{"compound": "non-crystalline Al0.59Ti0.29Zr0.12O1.705", "method": "r2SCAN+rVV10", "remark": "a learned potential made the glass", "mean Born charge of Al [e]": 3.03, "mean Born charge of O [e]": -2.15, "mean Born charge of Ti [e]": 4.49, "mean Born charge of Zr [e]": 4.89}
{"compound": "non-crystalline BYAlOxNy (B:Y:Al = 50:32:18, O:N = 80:20)", "method": "r2SCAN+rVV10", "remark": "a learned potential made the glass", "mean Born charge of Al [e]": 2.76, "mean Born charge of B [e]": 2.10, "mean Born charge of N [e]": -2.15, "mean Born charge of O [e]": -1.96, "mean Born charge of Y [e]": 3.69}